Simulation summary

Bi₂Si₂O₇ (C2/m), native O interstitial (Oᵢ) / r2SCAN with HSE06 band edges / E(+/0) - E_VBM 0.36 eV / E_CBM - E(+/0) 3.12 eV / E(0/−) - E_VBM 1.26 eV / E_CBM - E(0/−) 2.22 eV / E(−/2−) - E_VBM 1.27 eV / E_CBM - E(−/2−) 2.22 eV
Cu3Au-type Pt₃V(110), top layer a half-occupied layer of VPt, then 2 Pt / DFT-r2SCAN / outward relaxation of surface V atoms relative to the slab center -0.21 Å / outward relaxation of surface Pt atoms relative to the slab center -0.15 Å
A-lanthanum sesquioxide, defect pair of Hf at the La position and Si at the La position (Hf_{La}–Si_{La}) / PBE0 (remark: the host may rearrange around Hf_La–Si_La(+4); the host may rearrange around Hf_La–Si_La(+5)) / E(5+/4+) - E_VBM 0.76 eV
Pd₂Mg₅ (P6₃/mmc), dilute-limit Zr incorporation / DFT-r2SCAN (remark: it replaces Mg; with a chemical potential of -0.11 eV for the replaced atom) / heat of solution with respect to the pure elemental solute 0.32 eV
Ta₅S₈(0001) (P6₃/mmc), top layer 4 S, then 4 Ta / DFT-r2SCAN / E_vac − EF 6.0 eV
wurtzite AlN (P63mc), Ce on Al's site / r2SCAN with HSE06 band edges / no. of unpaired e⁻ (charge +1) 0.00 / no. of unpaired e⁻ (charge 0) 1 / no. of unpaired e⁻ (charge -1) 2
NiCrB₃(010) (Cmcm), top layer Ni, then B / DFT-r2SCAN / mean of the two principal surface stresses (tension positive) 3.2 N/m
hafnium(IV) silicate (I4₁/amd), defect pair of an O vacancy and a Si vacancy (V_{O}–V_{Si}) / DFT-r2SCAN (remark: v_O–v_Si can rearrange into a lower defect; v_Si(-4) may not be converged; v_Si can rearrange into a lower defect) / association energy for (V_{O}-V_{Si})[2−] from V_{O}[2+] + V_{Si}[4−] (energy released on pairing) 5.93 eV / association energy for (V_{O}-V_{Si})[3−] from V_{O}[+] + V_{Si}[4−] (energy released on pairing) 3.37 eV
rock-salt caesium hydride(110), top layer a half-occupied layer of CsH, then CsH, from the bulk band edges / DFT-HSE06 / conduction band minimum below the vacuum level 0.6 eV
ZnSr₂P₂ (Cmc2₁), antisite P on the Zn sublattice (P_{Zn}) / r2SCAN+rVV10 with HSE06 band edges (remark: further charges may be stable) / E(−/3−) - E_VBM 1.40 eV / E_CBM - E(−/3−) 0.15 eV
cinnabar (HgS) (P3221), Cl on S's site, in the growth that favours it most / r2SCAN+rVV10 with HSE06 band edges / formation energy (EF = Eg/2) 0.54 eV
ordered ZnSe₀.₂₅S₀.₇₅(100) (P4̄3m), top layer a half-occupied layer of Zn, then 2 S, from the bulk band edges / DFT-r2SCAN / ionization energy 5.8 eV
ordered Mg₀.₅Hg₀.₂₅Cd₀.₂₅S (I4̄2m), Fe at the Mg position (Fe_{Mg}) / DFT-HSE06 / E(+/0) - E_VBM 0.97 eV / E_CBM - E(+/0) 1.62 eV
Zn₃P₂S₈ (P4̄n2), Fe at the Zn position (Fe_{Zn}), Wyckoff position 4h (0, 0.5, 0.02) / r2SCAN with HSE06 band edges (remark: further charges may be stable) / free-to-bound emission linewidth at 300 K (hole capture in charge state -1) 0.29 eV
strontium metaniobate (P2₁/c), H interstitial defect (Hᵢ) / r2SCAN with HSE06 band edges (remark: further charges may be stable) / ZPL (h⁺ capture at q = 0) 4.08 eV
cubic perovskite lead(II) titanate(210), top layer a half-occupied layer of PbO, then TiO₂, from the bulk band edges / DFT-r2SCAN / ionization energy 5.5 eV [lab value: PbTiO3 (P4mm): ionisation energy 6.9 eV (valence band maximum relative to vacuum)]
FeSrP₂O₇(100) (P2₁/c), top layer SrO, then PO / r2SCAN+U / outward relaxation of surface O atoms relative to the slab center -0.10 Å / outward relaxation of surface Sr atoms relative to the slab center -0.42 Å
TiZr₂Se₆ (C2/m) / DFT-HSE06 / theoretical 1L band gap 0.79 eV
ordered ZnSe₀.₈₇₅S₀.₁₂₅ (F4̄3m), Zn vacancy (V_{Zn}), 16e site (0.62, 0.62, 0.62) / r2SCAN with HSE06 band edges / no. of unpaired e⁻ (charge +2) 0.00 / no. of unpaired e⁻ (charge -1) 1 / no. of unpaired e⁻ (charge -2) 0.00
MoLi₂Br₆ (R3̄) / r2SCAN+U+rVV10 / single-layer total magnetization 2 μB per formula unit / layer thickness d (between outermost atomic centres) 2.96 Å / layer strain upon isolation from the bulk 0.0 % / interlayer spacing in the crystal 6.09 Å / shortest interlayer contact distance d_min 3.79 Å
Ru₂Mg₄LiH₁₃(101̄0) (P6₃/mmc), top layer a half-occupied layer of Mg₄H₆, then 4 H / DFT-r2SCAN / surface energy per unit area 0.5 J m⁻²
In₃Ru(111) (P4₂/mnm), top layer a half-occupied layer of In, then In / DFT-r2SCAN / E_vac − EF 4.1 eV
BaZrO3 (Imma), (001) surface, ending in half a plane of O over BaZrO, from the bulk band edges / DFT-HSE06 / conduction band minimum below the vacuum level 2.3 eV
VTi₃N₄(100) (Pm3̄m), top layer TiVN₂, then Ti₂N₂ / DFT-r2SCAN / E_vac − EF 3.0 eV